| compound | theory | remark | result |
|---|---|---|---|
| bilayer with PtSeS on top of WSTe | r2SCAN+rVV10 with HSE06 band edges | unreliable, as it has next to no gap; this method failed a lab check: barrier for holes | valence-band edge of WSTe above that of PtSeS 1.613 eV |
| bilayer with MoO3 on top of HfSe3 | r2SCAN+rVV10 with HSE06 band edges | unreliable, as it has next to no gap; this method failed a lab check: barrier for holes | valence-band edge of HfSe3 above that of MoO3 2.533 eV |
| bilayer with HfSSe on top of arsenene | r2SCAN+rVV10 with HSE06 band edges | this method failed a lab check: barrier for holes | valence-band edge of arsenene above that of HfSSe 0.452 eV |
| bilayer with ZrSe2 on top of MoxW1−xTe2 (x = 0.75) | r2SCAN+rVV10 with HSE06 band edges | unreliable, as it has next to no gap; this method failed a lab check: barrier for holes | valence-band edge of Mo0.75W0.25Te2 above that of ZrSe2 0.844 eV |